DFT results

Y4IrIn (F-43m), Rh substituting for Ir, 1 in 4 / DFT-PBEsol / substitution energy 0.14 eV